Simulation summary

We ran r²SCAN+rVV10 on Sc-substituted wurtzite AlN (50% cation-site substitution) ((0001) growth plane, -1% biaxial strain, disorder represented by a single quasi-random Al24Sc24N48 supercell) and found that its mean BEC of Al perpendicular to c is 2.69 e, its mean Born dynamical charge of Al along [0001] or [001] (c axis) is 2.83 e, its mean BEC of Sc perpendicular to c is 3.04 e, its mean Born dynamical charge of Sc along [0001] or [001] (c axis) is 3.27 e, its mean BEC of N perpendicular to c is -2.86 e and its mean Born dynamical charge of N along [0001] or [001] (c axis) is -3.05 e.
We ran r²SCAN+rVV10 on tetragonal (P42/nmc) ZrO2 with Al on 6.25% of the cation sites, Y on 6.25% of the cation sites and compensating vacancies on 3.12% of the O sites (stress-free, one quasi-random Zr28Al2Y2O62 cell) and found that its average Born effective charge of Al is 3.20 e, its average Born effective charge of Zr is 5.35 e, its average Born effective charge of Y is 3.99 e and its average Born effective charge of O is -2.65 e.
When Zn-Ti co-doped wurtzite AlN with 8.33% Zn and 8.33% Ti on the cation sites ((0001) growth plane, -1% biaxial strain, disorder represented by a single quasi-random Al40Zn4Ti4N48 supercell) is calculated with r²SCAN+rVV10, the mean BEC of Al perpendicular to c is 2.59 e, the mean Born dynamical charge of Al along [0001] or [001] (c axis) is 2.74 e, the mean BEC of Zn perpendicular to c is 1.74 e, the mean Born dynamical charge of Zn along [0001] or [001] (c axis) is 2.05 e, the mean BEC of Ti perpendicular to c is 3.40 e and the mean Born dynamical charge of Ti along [0001] or [001] (c axis) is 4.04 e.
When Ca-Hf co-doped wurtzite AlN with 8.33% Ca and 8.33% Hf on the cation sites ((0001) growth plane, +3% biaxial strain, disorder represented by a single quasi-random Al40Ca4Hf4N48 supercell) is calculated with r²SCAN+rVV10, the mean BEC of Al perpendicular to c is 2.59 e, the mean Born dynamical charge of Al along [0001] or [001] (c axis) is 2.77 e, the mean BEC of Ca perpendicular to c is 2.10 e, the mean Born dynamical charge of Ca along [0001] or [001] (c axis) is 2.33 e, the mean BEC of Hf perpendicular to c is 3.53 e and the mean Born dynamical charge of Hf along [0001] or [001] (c axis) is 4.27 e.
We ran r²SCAN+rVV10 on Y-substituted wurtzite Al0.67Sc0.33N (16.7% cation-site substitution) ((0001) growth plane, -1% biaxial strain, disorder represented by a single quasi-random Al24Sc16Y8N48 supercell) and found that its mean BEC of Al perpendicular to c is 2.68 e, its mean Born dynamical charge of Al along [0001] or [001] (c axis) is 2.70 e, its mean BEC of Sc perpendicular to c is 3.03 e, its mean Born dynamical charge of Sc along [0001] or [001] (c axis) is 3.28 e, its mean BEC of Y perpendicular to c is 3.23 e and its mean Born dynamical charge of Y along [0001] or [001] (c axis) is 3.38 e.
When polar orthorhombic HfO2 (space group 29) with cation-site Al at 6.25% and compensating O vacancies on 1.56% of the O sublattice ((111) growth plane, +2% biaxial strain, disorder represented by a single quasi-random Hf30Al2O63 supercell) is calculated with r²SCAN+rVV10, the average Born effective charge of Al is 3.37 e, the average Born effective charge of Hf is 5.15 e and the average Born effective charge of O is -2.56 e.
We ran r²SCAN+rVV10 on Ca-Ti co-doped wurtzite AlN with 8.33% Ca and 8.33% Ti on the cation sites (stress-free, Al40Ca4Ti4N48 SQS supercell, one configuration) and found that its mean BEC of Al perpendicular to c is 2.59 e, its mean Born dynamical charge of Al along [0001] or [001] (c axis) is 2.73 e, its mean BEC of Ca perpendicular to c is 2.17 e, its mean Born dynamical charge of Ca along [0001] or [001] (c axis) is 2.38 e, its mean BEC of Ti perpendicular to c is 3.46 e and its mean Born dynamical charge of Ti along [0001] or [001] (c axis) is 3.89 e.
We ran r²SCAN+rVV10 on monoclinic (P21/c) HfO2 with Al on 6.25% of the cation sites and Nb on 6.25% of the cation sites (stress-free, one quasi-random Hf28Al2Nb2O64 cell) and found that its average Born effective charge of Al is 3.49 e, its average Born effective charge of Hf is 5.14 e, its average Born effective charge of Nb is 6.20 e and its average Born effective charge of O is -2.55 e.
We ran r²SCAN+rVV10 on monoclinic (P21/c) ZrO2 with Al on 12.5% of the cation sites and compensating vacancies on 3.12% of the O sites (stress-free, one quasi-random Zr28Al4O62 cell) and found that its average Born effective charge of Al is 3.42 e, its average Born effective charge of Zr is 5.18 e and its average Born effective charge of O is -2.56 e.
We ran r²SCAN+rVV10 on wurtzite AlN with Mg on 25% of the cation sites and V on 12.5% of the cation sites (stress-free, one quasi-random Al30Mg12V6N48 cell) (remark: the gap is narrow, which makes responses unsure) and found that its mean BEC of Al perpendicular to c is 2.69 e, its mean Born dynamical charge of Al along [0001] or [001] (c axis) is 2.78 e, its mean BEC of V perpendicular to c is 3.24 e, its mean Born dynamical charge of V along [0001] or [001] (c axis) is 3.89 e, its mean BEC of Mg perpendicular to c is 1.85 e and its mean Born dynamical charge of Mg along [0001] or [001] (c axis) is 2.09 e.
We ran r²SCAN+rVV10 on La-substituted wurtzite AlN (33.3% cation-site substitution) ((0001) growth plane, +2% biaxial strain, disorder represented by a single quasi-random Al32La16N48 supercell) and found that its mean BEC of Al perpendicular to c is 2.65 e, its mean Born dynamical charge of Al along [0001] or [001] (c axis) is 2.73 e, its mean BEC of La perpendicular to c is 3.82 e, its mean Born dynamical charge of La along [0001] or [001] (c axis) is 3.94 e, its mean BEC of N perpendicular to c is -3.04 e and its mean Born dynamical charge of N along [0001] or [001] (c axis) is -3.14 e.
We ran r²SCAN+rVV10 on wurtzite AlN with In on 16.7% of the cation sites ((0001) film at -2% biaxial strain, one quasi-random Al40In8N48 cell) and found that its mean BEC of Al perpendicular to c is 2.55 e, its mean Born dynamical charge of Al along [0001] or [001] (c axis) is 2.68 e, its mean BEC of In perpendicular to c is 2.63 e, its mean Born dynamical charge of In along [0001] or [001] (c axis) is 2.82 e, its mean BEC of N perpendicular to c is -2.56 e and its mean Born dynamical charge of N along [0001] or [001] (c axis) is -2.70 e.